Simulation summary

DFT-PBEsol gives Mn at the Σ7 (321)[-111] symmetric tilt grain boundary in bcc Mo (one solute atom per 0.93 nm²) (remark: the same calculation in r2SCAN missed its lab check) a segregation energy from a substitutional site in bulk Mo (negative if bound) (most stable site) of -0.82 eV.

DFT (r2SCAN) gives iron segregated at the Mo(001)∥TiN(001) coincidence interface (substituting for Mo 1.8 Å from the interface plane, one solute atom per 0.79 nm², matched at 8:9 surface cells, rotated by 45°, TiN strained by -0.7% and -0.7%) (remark: not checked against measurements; an idealized interface, with no sites tried inside the TiN) a segregation energy from a substitutional site in bulk Mo (negative if bound) of -1.53 eV.